First-principles data

HSE06 on r2SCAN geometries gives a Zn atom (with a share of the trapped electrons; neighbours O at 1.97, 2.00 and 2.09 Å; nearest metal Zn at 2.57 Å; 1.78 Å from the defect) at an O vacancy (charge 0; the missing O was bonded to 1 In and 3 Zn; nearest metals Zn at 1.6 Å, Zn at 1.8 Å, Zn at 1.8 Å, In at 2.6 Å and Zn at 3.1 Å) in amorphous InZnO_x (In/Zn = 1/3) (remark: such values missed their lab check; a learned potential made the glass) a ⁶⁷Zn quadrupole coupling constant (C_Q) of 13.9 MHz and a quadrupolar asymmetry of 0.26.
DFT (PBEsol) predicts that the band of the rock of CH3 bonded to N (mixed with the antisymmetric N-C stretch of CH3 bonded to N; the 4th highest in wavenumber of 4 such; one mode per cell) at the reacting site after the step SiMe3(NMe2) → SiMe3* + NMe2* on bare α-quartz SiO2(0001), closed by siloxane bridges (1.4 nm² cell) (remark: not checked against measurements; the product may have lower forms) has an absolute IR intensity A per cell (E-field perpendicular to the surface) of 0.0 km/mol.
LAK on r2SCAN geometries predicts that a Zn atom (neighbours O at 1.95, 1.95 and 2.03 Å; H at 1.63 Å; nearest metal Zn at 2.70 Å; 1.63 Å from the defect) at an O vacancy holding one H (charge +1; as H on metal; the missing O was bonded to 2 In and 2 Zn; nearest metals Zn at 1.9 Å, Zn at 2.0 Å, In at 2.2 Å, In at 2.4 Å and Ga at 3.3 Å) in amorphous In-Ga-Zn oxide (In:Ga:Zn = 5:1:3) (remark: such values missed their lab check; a learned potential made the glass) has a ⁶⁷Zn quadrupole coupling constant (C_Q) of -17.7 MHz and a quadrupolar asymmetry of 0.62.
ωB97X-D3(BJ) gives the product complex of the gas-phase protolysis Pt(CH3)3Cp + N2H4 → Pt(NH2NH)(CH3)3 + CpH (spin-zero state) a r_H–C (bond formed during the reaction) of 1.10 Å and a MBO(H–C) for the bond formed during the reaction of 0.90.
r2SCAN+rVV10 predicts that the reaction Si2Cl6(g) → Si2Cl5* + Cl* (dissociative adsorption) at the two atoms of one dimer (bare Si and bare Si) on otherwise Cl-passivated Si(001)-(2 × 1) surface (2.36 nm² surface cell) has an outward dipole moment of the cell at the transition state relative to the unreacted surface of 0.15 e Å, a Hirshfeld charge at the TS geometry of the Cl atom taking part in the reaction of 0.04 e and a change in the supercell's outward dipole moment upon forming the adsorbed products from the surface before the step of 0.00 e Å.
hybrid DFT (HSE06) predicts that H_i–N_B in hexagonal BN (at the measured lattice, charge -2, spin 1/2, about C1 symmetry, nucleus: N with 3 B at 1.43 to 1.47 Å, 3.06 Å from the atom with the most spin) has a nitrogen-14 hyperfine interaction tensor eigenvalue closest to zero of 4.16 MHz, a ¹⁴N principal hyperfine coupling constant (middle by magnitude) of 4.34 MHz, a ¹⁴N HFC tensor principal value of greatest magnitude of 6.77 MHz and a core-polarization correction to the ¹⁴N Fermi-contact hyperfine coupling of -0.50 MHz.
rev-vdW-DF2 gives the reaction Ni(Cp)* + H* → Ni* + CpH* on Al-terminated NiAl(100) (remark: the saddle is only one stage's, and another may be higher; DFT didn't follow the whole path) a Ni-C bond length in the transition state (breaking bond) of 3.57 Å, a C-H bond length in the transition state (forming bond) of 1.11 Å, an abs(ν_imag) at the TS, rigid slab of 69 cm-1, a Bader charge on the adsorbate in the transition state (net) of -3.56 e and a ΔE_ZPE‡ for the forward reaction of 0.05 eV.
DFT (r2SCAN) predicts that a Ga atom (bonded to 4 O; 3.59 Å from the defect) at interstitial H (charge -1; as a hydroxyl; nearest metals Ga at 2.5 Å, Ga at 2.5 Å, Ga at 2.6 Å, Ga at 2.6 Å and Ga at 2.9 Å) in amorphous InGaO_x (In/Ga = 1/5) (remark: not checked against measurements; a learned potential made the glass; metals trap two of the electrons, and in HSE06 such forms are almost never as stable as charge +1; includes a lasting rearrangement of the glass; without the cell's charged background, about 0.2 eV higher per unit of positive charge; with the core hole its sign may differ) has a ΔEB(Ga 1s, initial state) with respect to the pristine-film Ga average of 0.10 eV and a change in the atom's initial-state Ga 1s binding energy on introducing the defect of 0.01 eV.
HSE06 on r2SCAN geometries gives an O atom (bonded to 1 In and 2 Ga; 3.23 Å from the defect) at an O vacancy (charge +2; the missing O was bonded to 2 In and 1 Ga; nearest metals In at 2.2 Å, Ga at 2.8 Å, In at 3.0 Å, Zn at 3.2 Å and Ga at 3.3 Å) in amorphous In-Ga-Zn oxide (In:Ga:Zn = 1:3:2) (remark: such values missed their lab check; a learned potential made the glass) an oxygen-17 quadrupolar coupling C_Q of 5.62 MHz.
rev-vdW-DF2 predicts that an ordered monolayer of the thiol C7H8S (R-SH → RS* + ½ H2, R = benzyl) on bare Rh(111) (3.22 molecules per nm², 1 per cell) (remark: this kind of calculation missed its lab check; such changes were mostly too negative) has a work function change upon coating of -1.39 eV.
r2SCAN ΔSCF gives an O atom (of a hydroxyl; neighbours Zn at 1.96 Å (which has 4 O), Zn at 2.00 Å (5 O), In at 2.29 Å (6 O); H at 1.020 Å; 1.02 Å from the defect) at interstitial H (charge +1; as a hydroxyl; nearest metals Zn at 2.4 Å, Zn at 2.4 Å, Zn at 2.5 Å, In at 2.7 Å and Zn at 2.8 Å) in amorphous 1:1:2 indium-gallium-zinc oxide (remark: a learned potential made the glass; includes a lasting rearrangement of the glass; without the cell's charged background, about 0.2 eV higher per unit of positive charge) an oxygen 1s core-level binding energy minus its mean value in the film without defects of 0.78 eV.
HSE06 + transition-state theory with a kT/h prefactor predicts that a Si dangling bond (three O back bonds) near the SiO2/Si(001) interface (model 4) (3.3 Å into the amorphous SiO2 from interface 1, total charge 0, reaction: Si• + HF → Si-F + H) (remark: one path at one site in one model; the released atom ends up bonded, not free; the reactants have a lower arrangement; not checked against measurements) has an order of magnitude, log10(k/s⁻¹), of the forward rate with zero-point vibrational energy correction at 125 °C of 4.9 and an order of magnitude, log10(k/s⁻¹), of the forward rate with zero-point vibrational energy correction at 400 °C of 8.4.
LC-ωPBE-D3(BJ)/SMD//B3LYP-D4 gives aqueous-phase scission of the cadmium–selenium bond in Cd(OH)(H2O)2-SeH (a molecular model for CdSe) by H3PO4 (direct reaction in 1 M etchant without forming an adduct, 3 extra explicit solvent waters) (remark: this method missed its lab check; the metal has fewer neighbors than in many solids, so may react far more easily than its film; the metal may hold too few waters; ωB97M-V's barriers on metals are below measured ones) a Gibbs energy of activation at 25 °C taken as the largest increase from the reactants or any preceding minimum on or off the reaction path of 47.7 kJ mol⁻¹ and a common logarithm of the transition-state theory (TST) rate per bond per second in 1 molar etchant at 25 °C of 4.4.
rev-vdW-DF2 gives an ordered monolayer of the aminosilane C10H17NSi (O-H* + R-SiMe2(NMe2) → O-SiMe2R* + HNMe2, R = phenyl) on hydroxylated α-Al2O3(1-102) with 4.1 terminal and 4.1 bridging OH per nm² (coverage 2.05 molecules nm⁻², 1 per surface cell) an average number of bonds between adsorbate and surface, Nb of 1 per molecule and a length of the bond between the molecule's silicon atom and the surface oxygen atom of 1.65 Å.
r2SCAN+rVV10 predicts that a surface Zr atom (bonded to 6 O, and to N of the adsorbate; 1.9 Å below the adsorbate-free surface's top heavy atom) beside the adsorbed product of the step O-H* + Hf(NEtMe)4 → O-Hf(NEtMe)3* + HNEtMe on hydroxylated monoclinic ZrO2(-111), with 2.3 terminal OH, 2.3 bridging OH and 2.3 H2O per nm² (coverage 0.75 per nm²) (remark: the product may have lower forms) has a min. Zr-O bond distance of 2.07 Å, a d_max(Zr–O) of 2.24 Å and a substrate–adsorbate bond distance d(Zr–N) of 2.45 Å.
PBEsol on HSE06 geometries gives a Si dangling bond (backed by two Si and one O) with added F (charge 0; 0.2 Å into the Si from the interface; nearest its centre are F at 0.8 Å, Si at 0.8 Å and O at 2.0 Å) in a stack of Al2O3 on (001) silicon (remark: atoms' shifts narrowly missed their lab check; one small model of the interface) a defect-induced Si 2p BE shift in the initial-state approximation (one atom, 3.9 Å from the defect center) of 0.01 eV, a defect-induced Al 2p BE shift in the initial-state approximation (one atom, 3.9 Å from the defect center) of 0.07 eV, a defect-induced Si 2p core-level binding energy shift (initial-state approximation, mean of 2 atoms at 4.1 Å from the defect centre) of 0.01 eV and a defect-induced Si 2p BE shift in the initial-state approximation (one atom, 4.2 Å from the defect center) of 0.05 eV.
DFT (r2SCAN) predicts that Y,Si-codoped polar orthorhombic (Pca2_1) ZrO2 with Y on 12.5% and Si on 6.25% of the cation sites and compensating vacancies on 3.12% of the O sites (stress-free, Zr26Y4Si2O62 SQS supercell, one configuration) (remark: not checked against measurements) has a K_VRH of 183 GPa and a shear modulus (Voigt–Reuss–Hill average) of 79 GPa.
optB88-vdW//rev-vdW-DF2 predicts that the reaction CoH(PF3)4* → Co(PF3)4* + H* on Si-terminated CoSi2(111) precovered with 6.1 Co per nm² (1.49 nm² cell) (remark: the same calculation in rev-vdW-DF2 missed its lab check on clean surfaces' barriers; an adsorbed state may be short-lived; the barrier may be far too high, as the path may not begin at the reactant's lowest pose; the program warned about an electronic state; only an estimate, as no saddle converged) has an energy barrier for the surface reaction from the adsorbed initial state of 0.44 eV.
PBE0-D3(BJ) on r2SCAN+rVV10 geometries gives the reaction Si-O + CH3OH → Si-OCH3 + H-O of one molecule with one Si-O bond in borophosphosilicate glass (Si28B6P4O75, B:P:Si = 3:2:14) (at one 1.63 Å bond in a linkage with Si–O–P angle 151°, chosen for a low saddle-point energy, nearest neighbours 4 O for the attacked Si and 1 P plus 1 Si for the leaving O) (remark: the glass is a bond-switching model) a computed band gap at Γ of the host cell before the molecule is added of 7.81 eV, a computed Γ-point electronic gap of the cell in the initial state (molecule in place, not yet reacted) of 6.48 eV, a computed HOMO–LUMO gap of the transition-state cell at Γ of 7.16 eV and a computed zone-center band gap of the reacted supercell of 7.68 eV.
HSE06 ΔSCF on r2SCAN+rVV10 geometries predicts that a Cl atom (bonded to Si of the surface) of reacted SiH2Cl2 (split into ClH2Si (on Ge) and Cl (on Si)) on bare Si0.5Ge0.5(100), with buckled dimers (p(2×2)) (coverage 0.82 per nm²) (remark: not checked against measurements; one random arrangement of the alloy; other products may be lower) has a Cl 2p3/2 binding energy shift relative to Cl bonded to Si in gas-phase SiH2Cl2 of -2.57 eV.
HISS gives a Ga vacancy near the interface of SiO2 on the polar faces of Al0.25Ga0.75N (0.8 Å into the Al0.25Ga0.75N from interface 1, the metal face, (0001), of Al0.25Ga0.75N against SiO2, at a site bonded to 3 N + 1 O) (remark: one site in one model; includes a wider rearrangement of the stack; not converged with the cell's size; the same calculation in HSE06 missed its lab check) a -2/-3 CTL relative to the Al0.25Ga0.75N VBM of 3.30 eV.
DD-r2SCAN predicts that a Cl_As center in zinc-blende GaAs (total spin moment of 1 μB in the +1 charge state and 0 μB in the 0 charge state) (remark: one charge is never the lowest (negative U); from an extrapolated curve; such values missed their lab check) has a relaxation energy in charge state +1, from the equilibrium geometry of charge state 0 of 1.17 eV.
PBEsol on rescaled r2SCAN geometries gives O diffusing interstitially in NbN (#187) (remark: not checked against measurements; a lower path may have been missed) a 3D migration energy barrier Em without zero-point correction of 3.68 eV and a 3D diffusion barrier with r2SCAN zero-point correction of 3.63 eV.
PBEsol ΔSCF on r2SCAN+rVV10 geometries predicts that a surface Ge atom (bonded to 3 Ge, and to C of the adsorbate; 0.6 Å below the adsorbate-free surface's top heavy atom; one of 2 alike) beside intact adsorbed Ru(EtCp)2 on bare Ge(100), with buckled dimers (p(2×2)) (coverage 0.78 per nm²) (remark: its lab check passed, but had no case like this; partly dissociated, with a bond stretched by over 18%; a 3p hole stands in for the 3d one) has an EB(Ge 3d5/2) (adsorbate-free surface E_vac = 0, calibrated to one experimental line) of 33.79 eV and a Ge 3d5/2 BE shift from the substrate signal of -0.03 eV.
harmonic transition-state theory on r2SCAN+rVV10//rev-vdW-DF2 gives adsorbed Ru(chd)(CO)3 → adsorbed Ru(cyclo[CH2CHCHCHCHCH])(CO)3 + adsorbed H on Ru(10-15) pre-covered by CO at 5.9 nm⁻² (1.69 nm² cell, chd: 1,3-cyclohexadiene) (remark: the same calculation in rev-vdW-DF2 missed its lab check on clean surfaces' barriers; the barrier may be far too high, as the path may not begin at the reactant's lowest pose; any barrier to entering the layer is left out) a log10 of the probability of reaction per impinging gas molecule at 300 °C, provided the layer does not block it of 0.0.
DFT (PBEsol) gives Sc/P co-doped tetragonal HfO2 (P42/nmc) with 6.25% Sc and 6.25% P on the cation sites (stress-free, Hf28Sc2P2O64 SQS supercell, one configuration) (remark: not checked against measurements; the tetragonal cell is distorted, and is tetragonal only on average) a shortest axis of the pseudocubic unit cell of 5.044 Å, an intermediate pseudocubic lattice parameter of 5.068 Å and a maximum pseudocubic lattice parameter of 5.159 Å.
DFT (r2SCAN) gives an In atom (bonded to 5 O at 2.01 to 2.31 Å) in amorphous In-Ga-Zn oxide (In:Ga:Zn = 10:1:1) (defect-free, quenched sample 5) (remark: such values missed their lab check, which had only other elements; a learned potential made the glass) a ¹¹⁵In C_Q of -326 MHz and a quadrupolar asymmetry of 0.68.
hybrid DFT (HSE06) gives a near-interface H interstitial at coherently strained In0.5Ga0.5P on GaAs(001) (0.4 Å from interface 1 on the GaAs side, binds 1 P when charged +1 and 1 Ga when charged -1) (remark: one site in one model; a metastable level; its depth differs with its charge; this method missed its lab check; includes rebonding) a vertical charge transition level above the GaAs VBM (charge 0 → -1) of 1.41 eV, a lattice relaxation energy following the vertical 0 → -1 transition of 0.90 eV and a ΔQ (0/-1) of 7.2 amu^½ Å.
LAK on r2SCAN geometries predicts that an O atom (bonded to 2 In and 1 Ga; to 3 In and 1 Ga without the defect; 3.95 Å from the defect) at an O vacancy with one H 2.6 Å away (charge -1; as H on metal; the missing O was bonded to 2 In and 1 Ga; the metals nearest to the vacant site are In at 1.4 Å, In at 1.9 Å, Ga at 2.2 Å, In at 3.4 Å and In at 3.4 Å) in amorphous InGaO_x (In/Ga = 2/1) (remark: such values missed their lab check; a learned potential made the glass; metals trap two of the electrons, and in HSE06 such forms are almost never as stable as charge +1; the sign means little, as η is near 1) has an oxygen-17 quadrupolar coupling C_Q of -2.37 MHz.
optB88-vdW//rev-vdW-DF2 predicts that the reaction SiHCl3* → SiHCl2* + Cl* on Si-terminated NiSi2(111) precovered with 7.8 CO per nm² (1.15 nm² cell) (remark: the same calculation in rev-vdW-DF2 missed its lab check on clean surfaces' barriers; the layer has a lower arrangement that the search missed; the surface itself rearranges; counts from the reactant's rearranged layer; the top may be too high, as its layer is in a higher form than the reactant's; the layer is metastable; the barrier may be too low, as DFT didn't follow the whole path) has an ETS relative to the gas-phase reactant of 1.79 eV.
harmonic transition-state theory on RPBE//rev-vdW-DF2 gives CHCHCCHCO* → CHCHCCHC* + O* on Ir(100) a log10 of the forward rate coefficient in s⁻¹ at 200 °C of -1.1, a log10 of the forward rate coefficient in s⁻¹ at 300 °C of 1.2, a log10 of the forward rate coefficient in s⁻¹ at 400 °C of 2.8 and a log10(k_rev/s⁻¹) at 300 °C, per site at unit coverages of 4.9.
r2SCAN on HSE06 geometries predicts that Li on Al's site next to O on N's site in wurtzite AlN (P63mc) (charge +1, spin 1, about Cs symmetry, nucleus: Al with 4 N at 1.87 to 1.89 Å, 1.89 Å from the atom with the most spin, mean of 2 alike, the lower in isotropic coupling's size of 2 such) (remark: the isotropic part lacks core polarization) has an a_iso(²⁷Al) of -12.5 MHz and an axial part b of the aluminum-27 hyperfine interaction (A∥ = A_iso + 2b) of 0.55 MHz.